{"compound": "intermetallic Al3Zr", "space_group": "I4/mmm", "system": "free-standing (001) slab, 1.94 nm thick,, D0₂₃ structure, 13 atomic layers, Al-terminated on both faces with the cut 2.14 Å above the next Al/Zr layer, 300 K, current along [110]", "method": "PBEsol on rescaled r2SCAN geometries", "remark": "not checked against measurements", "Sharvin conductance per width G_Sh/W at a Fermi-level offset of -0.2 eV [G₀/nm]": 9.94, "Sharvin conductance per width G_Sh/W at a Fermi-level offset of -0.1 eV [G₀/nm]": 11.7, "Sharvin conductance per width G_Sh/W at a Fermi-level offset of +0.1 eV [G₀/nm]": 13.8, "Sharvin conductance per width G_Sh/W at a Fermi-level offset of +0.2 eV [G₀/nm]": 13.6}
{"compound": "alpha-quartz SiO2", "system": "fluorine replacing oxygen complexed with tin replacing silicon, total magnetic moment 1 μB for q = 0 and 0 μB for q = -1, metastable configuration at q = -1", "method": "DFT-r2SCAN", "remark": "it has rearranged away from the named sites; such values missed their lab check", "energy released on relaxing charge state 0 from the equilibrium geometry of charge state -1 to its own [eV]": 1.20, "S_HR in charge state 0, from the geometry of charge state -1": 62, "effective phonon frequency ħΩ for charge state 0 in the 0/-1 configuration coordinate diagram [meV]": 15, "energy released on relaxing charge state -1 from the equilibrium geometry of charge state 0 to its own [eV]": 1.34, "S_HR in charge state -1, from the geometry of charge state 0": 56, "effective phonon frequency ħΩ for charge state -1 in the 0/-1 configuration coordinate diagram [meV]": 19}
{"compound": "H interstitial in an amorphous In-W mixed oxide (In:W = 5:1 by moles of metal)", "system": "Δμ = 0 relative to ½H2, E_F = CBM, sample 4 with 165 atoms", "method": "DFT-HSE06", "remark": "a learned potential made the glass; the activation energy is too high, to judge by measurements on In-Ga-Zn oxides", "ΔE_f(min) + ΔE_m(long-range) for charge state +1 [eV]": 0.34}
{"compound": "molybdenum phosphide MoP", "space_group": "P-6m2", "system": "WC structure, sheared on the (0001) plane in the [2-1-10] direction, all other stresses zero", "method": "DFT-r2SCAN", "true shear stress τ at γ = 1.4% [GPa]": 2.45, "true shear stress τ at γ = 3.5% [GPa]": 6.07, "true shear stress τ at γ = 7% [GPa]": 11.8, "true shear stress τ at γ = 10.5% [GPa]": 16.8, "true shear stress τ at γ = 14% [GPa]": 20.9, "true shear stress τ at γ = 17.5% [GPa]": 23.9}
{"compound": "NH3* + O* → NH2* + OH* step on the Si-terminated ZrSi2 (021) surface (cell axes ordered c < a < b)", "method": "harmonic transition-state theory on rev-vdW-DF2", "remark": "this method missed its lab check on barriers", "log10 of the forward reaction rate per site in s⁻¹ at unit coverages and 200 °C": 7.5, "log10 of the forward reaction rate per site in s⁻¹ at unit coverages and 300 °C": 8.3, "log10 of the forward reaction rate per site in s⁻¹ at unit coverages and 400 °C": 8.9, "log10 of the backward rate constant in site⁻¹ s⁻¹ at 300 °C and unit coverages": 4.4}
{"compound": "ZrO2 in the polar orthorhombic phase (space group Pca2_1, No. 29) with uncompensated V_O on 1.56% of O sites", "system": "sharing the in-plane lattice of the polar phase's (001) film at 0% biaxial strain, in the orientation where its own energy is lowest, Zr32O63 computational cell", "method": "HSE06 on r2SCAN+rVV10 geometries", "remark": "not checked against measurements", "calculated energy band gap (counting any defect levels) [eV]": 2.3}
{"compound": "isolated Rh adatom on Os(0001)", "method": "transition-state theory on RPBE with r2SCAN+rVV10's prefactor", "remark": "the same calculation in r2SCAN+rVV10 missed its lab check on barriers", "site-to-site jump frequency per path along the easiest direction at 25 °C [s⁻¹]": 100000, "site-to-site jump frequency per path along the easiest direction at 100 °C [s⁻¹]": 3.4e+06, "site-to-site jump frequency per path along the easiest direction at 250 °C [s⁻¹]": 1.8e+08, "site-to-site jump frequency per path along the easiest direction at 400 °C [s⁻¹]": 1.7e+09}
{"compound": "amorphous GaZnO_x (Ga/Zn = 1/1)", "system": "Ga atom (bonded to 4 O; 3.84 Å from the defect) at an O vacancy holding one H (charge -1; as H on metal; the missing O was bonded to 1 Ga and 2 Zn; nearest metals Zn at 1.5 Å, Zn at 2.1 Å, Ga at 2.7 Å, Ga at 2.9 Å and Ga at 3.4 Å)", "method": "DFT-r2SCAN", "remark": "such values missed their lab check; a learned potential made the glass; metals trap two of the electrons", "quadrupole interaction constant C_Q of the ⁷¹Ga nucleus [MHz]": -17.5, "EFG asymmetry parameter η": 0.72}
{"compound": "MgO", "space_group": "Fm-3m", "system": "Fe on Mg's site, charge +2, spin 2, about D4h symmetry, nucleus: Fe with 6 O at 1.90 to 2.09 Å, part of the defect and with the most spin", "method": "PBEsol on HSE06 geometries", "remark": "transition-metal guests' couplings missed their lab check; the orbital term is left out, and may be large", "A_iso(⁵⁷Fe) [MHz]": -13.5, "anisotropic ⁵⁷Fe hyperfine coupling constant b (A∥ = a + 2b) [MHz]": 3.77}
{"compound": "interstitial oxygen near the interface between amorphous Al2O3 and the underlying amorphous SiO2", "system": "3.4 Å past interface 1 into the amorphous Al2O3, for q = +1 bound to 1 O + 1 Si, for q = -2 bound to 2 Si", "method": "DFT-HSE06", "remark": "one site in one model; includes a wider rearrangement of the stack; the defect moves or rebonds away from this site; not converged with the cell's size; an unsure charge correction; this method missed its lab check", "(0/-2) charge transition level above the VBM of amorphous Al2O3 [eV]": 1.51, "(0/-2) charge transition level below the CBM of amorphous Al2O3 [eV]": 3.92, "(0/-2) charge transition level above the VBM of amorphous SiO2 [eV]": 2.04, "(0/-2) charge transition level below the CBM of amorphous SiO2 [eV]": 5.44}
{"compound": "gas-phase ScCl3···GeH4 adduct formed prior to ligand exchange to ScHCl2 and GeH3Cl", "system": "spin-zero state", "method": "r2SCAN-D4//ωB97X-D3(BJ)", "remark": "not checked against measurements", "H_rel (298 K, separated reactants as zero) [kJ/mol]": -40.3}
{"compound": "elementary step Ir(cyclo[CCH2CH2CHCHCH2CH2CH])(EtCp)(ads) → Ir(EtCp)(ads) + cyclo[CCH2CH2CHCHCH2CH2CH](ads) on Ir(111)", "method": "harmonic transition-state theory on optB88-vdW//rev-vdW-DF2", "remark": "the same calculation in rev-vdW-DF2 missed its lab check on barriers; an adsorbate's ring lies on the surface, and has nearly left its metal; no saddle was found on the path", "200 °C forward rate constant, log10(k/s⁻¹)": 0.7, "300 °C forward rate constant, log10(k/s⁻¹)": 3.1, "400 °C forward rate constant, log10(k/s⁻¹)": 4.9}
{"compound": "inward transport of hydrogen atoms at the (111)-oriented molybdenum surface", "system": "initial state: most stable surface site, final state: most stable subsurface site down to 2.15 Å, moving atom: the most weakly adsorbed of 5 H per cell (9.7 nm⁻²), others remain adsorbed", "method": "rev-vdW-DF2", "remark": "not checked against measurements", "effective barrier for the overall process, ZPE not included [eV]": 1.19, "barrier zero-point correction ΔZPE [eV]": 0.03, "pre-exponential factor at 300 °C [s⁻¹]": 7.6e+12}
{"compound": "amorphous In-Ga-Zn oxide (In:Ga:Zn = 2:1:1)", "system": "In atom (bonded to 6 O; to 7 O without the defect; 2.44 Å from the defect) at an O vacancy (charge +2; the missing O was bonded to 3 In and 1 Zn; nearest metals In at 2.2 Å, In at 2.4 Å, In at 2.4 Å, Zn at 2.9 Å and Ga at 3.5 Å)", "method": "LAK on r2SCAN geometries", "remark": "such values missed their lab check, which had only other elements; a learned potential made the glass; includes a lasting rearrangement of the glass", "nuclear quadrupole interaction constant C_Q(¹¹⁵In) [MHz]": -175}
{"compound": "a layer of atomic N on the Si/Ti-terminated C54-TiSi2(131) surface", "system": "axes a < b < c, 5.4 N atoms/nm²", "method": "BEEF-vdW on rescaled rev-vdW-DF2 geometries", "remark": "the same calculation in rev-vdW-DF2 missed its lab check on pure metals", "per-N average adsorption energy relative to gaseous NH3 minus 3/2 gaseous H2, negative if exothermic [eV]": -0.31}
{"compound": "alpha-GaN", "system": "manganese replacing gallium complexed with the hydrogen interstitial, charge 0, spin 5/2, about C3v symmetry, nucleus: Mn with 1 H at 1.90 Å and 4 N at 2.00 to 2.46 Å, part of the defect and with the most spin", "method": "r2SCAN on HSE06 geometries", "remark": "transition-metal guests' couplings missed their lab check; the orbital term is left out, and may be large", "⁵⁵Mn isotropic hyperfine coupling constant [MHz]": 21.0, "uniaxial hyperfine parameter b of manganese-55 (defined by A∥ = a + 2b) [MHz]": -5.16}